First-principles data

When a surface Ru atom (bonded to H and 9 Ru; 1.2 Å below the adsorbate-free surface's top heavy atom; one of 2 alike) beside intact adsorbed trisilylamine on Ru(0001) with one hcp-bound O atom per four top-layer Ru atoms (2×2 periodicity) (coverage 0.99 per nm²) is calculated with RPBE ΔSCF on r2SCAN+rVV10 geometries (remark: its lab check passed, but had no case like this; at best metastable, as a reacted form is lower), the Ru 3d5/2 binding energy (referenced to the Fermi level, calibrated to one measured line) is 279.63 eV and the Ru 3d5/2 CLS relative to the substrate component is -0.37 eV.